Simulation summary

formula, symmetry, system, method, result
α-quartz silica, -, "Cu-on-Si substitution (CuSi), charge -2, spin 1/2, about C2 symmetry, nucleus: O with 2 Si at 1.59 to 1.64 Å, 4.37 Å from the atom with the most spin, mean of 2 alike", DD-PBE0 on HSE06 geometries, isotropic ¹⁷O hyperfine coupling a -1.69 MHz; axial ¹⁷O hyperfine coupling b (A∥ = a + 2b) -0.26 MHz; quadrupole coupling eQVzz/h of ¹⁷O -5.39 MHz; net spin on the atom (in its Voronoi cell) 0.001 electrons
monoclinic HfO2, P21/c, "Ta on Hf's site, charge 0, spin 1/2, about C1 symmetry, nucleus: O with 1 Ta at 2.15 Å and 3 Hf at 2.15 to 2.24 Å, 2.15 Å from the atom with the most spin", DD-PBE0 on HSE06 geometries, isotropic ¹⁷O hyperfine coupling a 0.94 MHz; axial ¹⁷O hyperfine coupling b (A∥ = a + 2b) -3.81 MHz; net spin on the atom (in its Voronoi cell) 0.038 electrons
α-alumina, No. 167, "Zr-on-Al substitution (ZrAl), charge -1, spin 1, about C3 symmetry, nucleus: O with 4 Al at 1.86 to 2.00 Å, 3.27 Å from the atom with the most spin, mean of 3 alike", PBEsol on HSE06 geometries, isotropic ¹⁷O hyperfine coupling a -3.77 MHz; axial ¹⁷O hyperfine coupling b (A∥ = a + 2b) -0.39 MHz; quadrupole coupling eQVzz/h of ¹⁷O 1.95 MHz; net spin on the atom (in its Voronoi cell) 0.011 electrons